Simulation summary

[PBEsol] Mn₃FeF₈ (space group P2/m): average of the 6 shortest interatomic distances from the Fe site = 2.063 angstrom
[r2SCAN] MgZnFe₂F₁₀ (space group C2) (remark: not the ground state): average of the 6 shortest interatomic distances from the Fe site = 1.933 angstrom